| Crystal | Space group | Method | Result |
|---|---|---|---|
| Mg₂In₃Sn₄ | C2/m | DFT (r2SCAN) | magnesium electric field gradient (Vzz) -1.56 ×10²¹ V/m²; quadrupole asymmetry parameter for magnesium 0.56; modulus of the magnesium nuclear quadrupole coupling e²Qq/h 7.51 MHz; frequency of the uppermost Mg NQR line 2.13 MHz |
| double perovskite Sr₂LuIrO₆ | - | DFT (r2SCAN) | strontium electric field gradient (Vzz) -3.95 ×10²¹ V/m²; quadrupole asymmetry parameter for strontium 0.71; modulus of the strontium nuclear quadrupole coupling e²Qq/h 29.1 MHz; frequency of the uppermost Sr NQR line 4.64 MHz; lutetium electric field gradient (Vzz) 1.70 ×10²¹ V/m²; quadrupole asymmetry parameter for lutetium 0.61 |
| Ba₂Pd₃Sn₄Bi | P4̄m2 | DFT (r2SCAN) | barium electric field gradient (Vzz) -5.01 ×10²¹ V/m²; quadrupole asymmetry parameter for barium 0.54; modulus of the barium nuclear quadrupole coupling e²Qq/h 28.6 MHz; frequency of the uppermost Ba NQR line 15.0 MHz; bismuth electric field gradient (Vzz) -43.4 ×10²¹ V/m²; quadrupole asymmetry parameter for bismuth 0.00 |
| SrAgScTe₂Se | Cmcm | r²SCAN+rVV10 | scandium electric field gradient (Vzz) 1.48 ×10²¹ V/m²; quadrupole asymmetry parameter for scandium 0.43; modulus of the scandium nuclear quadrupole coupling e²Qq/h 7.88 MHz; frequency of the uppermost Sc NQR line 1.66 MHz; tellurium electric field gradient (Vzz) 9.58 ×10²¹ V/m²; quadrupole asymmetry parameter for tellurium 0.53 |
| Cs₂CdPdCl₆ | I4/mmm | r²SCAN+rVV10 | cesium electric field gradient (Vzz) 1.03 ×10²¹ V/m²; quadrupole asymmetry parameter for cesium 0.00; modulus of the cesium nuclear quadrupole coupling e²Qq/h 0.086 MHz; frequency of the uppermost Cs NQR line 0.018 MHz; cadmium electric field gradient (Vzz) -18.8 ×10²¹ V/m²; quadrupole asymmetry parameter for cadmium 0.00 |
| ZnBeF4 | I-4 | DFT (r2SCAN) | zinc electric field gradient (Vzz) 1.24 ×10²¹ V/m²; quadrupole asymmetry parameter for zinc 0.00; modulus of the zinc nuclear quadrupole coupling e²Qq/h 3.65 MHz; frequency of the uppermost Zn NQR line 1.10 MHz; beryllium electric field gradient (Vzz) 0.008 ×10²¹ V/m²; quadrupole asymmetry parameter for beryllium 0.00 |
| Sr₂AgAu₆Zn | C2/m | DFT (r2SCAN) | strontium electric field gradient (Vzz) 0.76 ×10²¹ V/m²; quadrupole asymmetry parameter for strontium 0.15; modulus of the strontium nuclear quadrupole coupling e²Qq/h 5.61 MHz; frequency of the uppermost Sr NQR line 0.933 MHz; silver electric field gradient (Vzz) -12.7 ×10²¹ V/m²; quadrupole asymmetry parameter for silver 0.46 |
| CaCu₄Au | F4̄3m | DFT (r2SCAN) | calcium electric field gradient (Vzz) 0.00 ×10²¹ V/m²; copper electric field gradient (Vzz) -4.88 ×10²¹ V/m²; quadrupole asymmetry parameter for copper 0.00; modulus of the copper nuclear quadrupole coupling e²Qq/h 26.0 MHz; frequency of the uppermost Cu NQR line 13.0 MHz; gold electric field gradient (Vzz) 0.00 ×10²¹ V/m² |
| CuNi₃O₄ | Cmmm | r²SCAN+U | copper electric field gradient (Vzz) -17.1 ×10²¹ V/m²; quadrupole asymmetry parameter for copper 0.07; modulus of the copper nuclear quadrupole coupling e²Qq/h 90.9 MHz; frequency of the uppermost Cu NQR line 45.5 MHz |
| LaCoHf₂N₄ | Cmcm | DFT (r2SCAN) | lanthanum electric field gradient (Vzz) -10.7 ×10²¹ V/m²; quadrupole asymmetry parameter for lanthanum 0.66; modulus of the lanthanum nuclear quadrupole coupling e²Qq/h 53.4 MHz; frequency of the uppermost La NQR line 10.9 MHz; cobalt electric field gradient (Vzz) 2.28 ×10²¹ V/m²; quadrupole asymmetry parameter for cobalt 0.94 |
| NaBiSn₂Br₈ | P2/m | r²SCAN+rVV10 | sodium electric field gradient (Vzz) 0.49 ×10²¹ V/m²; quadrupole asymmetry parameter for sodium 0.41; modulus of the sodium nuclear quadrupole coupling e²Qq/h 1.23 MHz; frequency of the uppermost Na NQR line 0.630 MHz; bismuth electric field gradient (Vzz) 5.78 ×10²¹ V/m²; quadrupole asymmetry parameter for bismuth 0.04 |
| GdBi4O8 | Cm | DFT (r2SCAN) | gadolinium electric field gradient (Vzz) 7.85 ×10²¹ V/m²; quadrupole asymmetry parameter for gadolinium 0.14; modulus of the gadolinium nuclear quadrupole coupling e²Qq/h 241 MHz; frequency of the uppermost Gd NQR line 121 MHz |
| Y₄SiSeS₂ | P2/m | DFT (r2SCAN) | silicon electric field gradient (Vzz) 0.15 ×10²¹ V/m²; quadrupole asymmetry parameter for silicon 0.68; selenium electric field gradient (Vzz) -2.63 ×10²¹ V/m²; quadrupole asymmetry parameter for selenium 0.93 |
| PbLuCuSeS₂ | Cmcm | DFT (r2SCAN) | copper electric field gradient (Vzz) 2.98 ×10²¹ V/m²; quadrupole asymmetry parameter for copper 0.77; modulus of the copper nuclear quadrupole coupling e²Qq/h 15.9 MHz; frequency of the uppermost Cu NQR line 8.69 MHz; selenium electric field gradient (Vzz) -10.5 ×10²¹ V/m²; quadrupole asymmetry parameter for selenium 0.34 |
| C₁₂H₃₆I₄O₆S₆Zn | R3̄ | r²SCAN+rVV10 | zinc electric field gradient (Vzz) 0.42 ×10²¹ V/m²; quadrupole asymmetry parameter for zinc 0.00; modulus of the zinc nuclear quadrupole coupling e²Qq/h 1.23 MHz; frequency of the uppermost Zn NQR line 0.368 MHz; oxygen electric field gradient (Vzz) 16.9 ×10²¹ V/m²; quadrupole asymmetry parameter for oxygen 0.19 |
| BaAu₆Sb₄ | P6̄ | DFT (r2SCAN) | barium electric field gradient (Vzz) -2.42 ×10²¹ V/m²; quadrupole asymmetry parameter for barium 0.00; modulus of the barium nuclear quadrupole coupling e²Qq/h 13.8 MHz; frequency of the uppermost Ba NQR line 6.91 MHz |